Calculated properties

* SbCl5·H2O in P1: optB86b-vdW crystallographic density Dx 2.58 g/cm³, ΔE vs. competing phases 96 meV/atom
* NaYCl4 in P2/m, No. 10: HSE06 theoretical energy band gap 5.5 eV
* TlFeI3 in Pnma, No. 62: r2SCAN+rVV10 crystallographic density Dx 6.42 g/cm³, ΔE vs. competing phases 12 meV/atom, cohesive energy per atom 2.81 eV/atom
* PNH3Cl3 in Cm: r2SCAN+D4 cell volume per atom 18 Å³ per atom
* Ba3TiTc2O9 in Amm2, No. 38: r2SCAN linear response magnon band width W_mag (linear-response method) 242 meV, θCW (linear response) -988 K, magnon velocity vm calculated by the linear-response method 90.5 km/s
* EuIrGaSn in C2/m, No. 12: LDA net spin moment 1.7 μB/atom
* K2SnF6 in P21/c: DD-r2SCANH with spin-orbit coupling theoretical energy band gap 12.7 eV
* Ba2SrCl6 in Immm, No. 71: HSE06 theoretical minimum direct band gap 6.78 eV
* Np2Ir3Al in P6_3/mmc, No. 194: r2SCAN cell volume per atom 18 Å³ per atom
* CoTi4Te4 in I4/m, No. 87: PBEsol net spin moment 0.0 μB/atom
* MnOsF7 in P3m1, No. 156: PBE μ_0M (PBE) 0.16 T
* Y2BiO4Cl in P4mm, No. 99: HSE06+D3 net spin moment 0.0 μB/atom
* TiV2Cl6 in Pnn2: r2SCAN+U+rVV10 (remark: the magnetic order is undecided) net spin moment 0.4 μB/atom
* CsAu2Sb in R-3m: r2SCAN E_form -0.3 eV/atom
* RbNi2P2 in I4/mmm, No. 139: r2SCAN+rVV10 net spin moment 0.0 μB/atom
* BeCO3 (beryllium carbonate) in P3_121, No. 152, gap: G0W0: the Bethe-Salpeter equation (on r2SCAN's bands, from G0W0's gap) theoretical first bright exciton energy (based on the G0W0 gap) 8.22 eV